A neutral phosphorus vacancy defect (site 2 of 4) in ordered Ga0.25Al0.75P (P1) (32-atom simulation cell) was studied in DFT-r2SCAN, where its net spin magnetic moment per cell equals 0.999 μB and its maximum atom-resolved spin moment equals 0.155 μB.
Within PBE+D3(BJ), Ge substituting for As (6-fold site) in As2S3 (C2/m) (1 in 12) (remark: doubtful: the moment doesn't fit the electron count, so bands are partly filled on this k-mesh) is found to have a net spin magnetic moment per cell of 0.667 μB and a maximum atom-resolved spin moment of 0.091 μB.
Within DFT-PBE, a neutral gallium vacancy defect (site 3 of 3) in Ga3Al5As4Sb4 (P3m1) (48-atom simulation cell) (remark: doubtful: the moment doesn't fit the electron count, so bands are partly filled on this k-mesh) is found to have a net spin magnetic moment per cell of 1.61 μB and a maximum atom-resolved spin moment of 0.272 μB.
A neutral hydrogen interstitial in rutile NiF2 (24-atom simulation cell) was studied in vdW-DF-cx (remark: doubtful), where its net spin magnetic moment per cell equals 0.424 μB and its maximum atom-resolved spin moment equals 1.566 μB.
A neutral N vacancy in willemite-II Si3N4 (I-43d) (28-atom cell) was studied in DFT-PBE, where its net spin magnetic moment per cell equals 0.999 μB and its maximum atom-resolved spin moment equals 0.095 μB.
A neutral selenium vacancy defect in a sheet of TiSSe (36-atom simulation cell) was studied in DFT-r2SCAN, where its net spin magnetic moment per cell equals 1.839 μB and its maximum atom-resolved spin moment equals 0.195 μB.
Lead at the indium position (next to 1 In and 3 Se) in In3GaTe2Se2 (P3m1) (substituted fraction x = 1/12) was studied in PBE+D3(BJ) (remark: doubtful: the moment doesn't fit the electron count, so bands are partly filled on this k-mesh), where its net spin magnetic moment per cell equals 0.555 μB and its maximum atom-resolved spin moment equals 0.049 μB.
A neutral gallium vacancy defect (site 2 of 4) in ordered GaTe0.75Se0.25 (P3m1) (32-atom simulation cell) was studied in DFT (LDA) (remark: doubtful), where its net spin magnetic moment per cell equals 0.331 μB and its maximum atom-resolved spin moment equals 0.034 μB.
Pb substituting for Ga in GaAl3O6 (R3) (1 in 4) was studied in WC, where its net spin magnetic moment per cell equals 0.968 μB and its maximum atom-resolved spin moment equals 0.237 μB.
Titanium at the scandium position (site 3 of 3) in ordered Sc0.5Al0.5N (Cm) (substituted fraction x = 1/6) was studied in DFT-r2SCAN, where its net spin magnetic moment per cell equals 0.998 μB and its maximum atom-resolved spin moment equals 0.598 μB.
Within r²SCAN+D3(BJ), a neutral H interstitial in SnSi7Ge8 (I-4m2) (32-atom cell) (remark: doubtful) is found to have a net spin magnetic moment per cell of 0.322 μB and a maximum atom-resolved spin moment of 0.038 μB.
Nitrogen at the selenium position in HfSe2 (P-3m1) (doped with 25% nitrogen and biaxially strained by -0.5% in the (0001) plane) was studied in DFT-PBEsol (remark: doubtful), where its net spin magnetic moment per cell equals 0.359 μB and its maximum atom-resolved spin moment equals 0.096 μB.
Within DFT-PBEsol, a neutral indium vacancy defect (site 2 of 2) in ordered In0.5Ga0.5N (P3m1) (32-atom simulation cell) (remark: doubtful: the moment doesn't fit the electron count, so bands are partly filled on this k-mesh) is found to have a net spin magnetic moment per cell of 2.245 μB and a maximum atom-resolved spin moment of 0.445 μB.
A neutral oxygen vacancy defect in cubic WO3 (32-atom simulation cell) was studied in DFT-PBE (remark: doubtful: the moment doesn't fit the electron count, so bands are partly filled on this k-mesh), where its net spin magnetic moment per cell equals 0.667 μB and its maximum atom-resolved spin moment equals 0.171 μB.
Within DFT-PBE, Hg substituting for Sc (site 3 of 3) in InSc3N4 (Pmm2) (under +2% of biaxial strain in the (001) plane ({10-10} on the underlying hexagonal axes), 1 in 12) (remark: doubtful: the moment doesn't fit the electron count, so bands are partly filled on this k-mesh) is found to have a net spin magnetic moment per cell of 0.703 μB and a maximum atom-resolved spin moment of 0.151 μB.
Within DFT-r2SCAN, Sn substituting for In in ScInSi2O7 (C2) (1 in 4) is found to have a net spin magnetic moment per cell of 1 μB.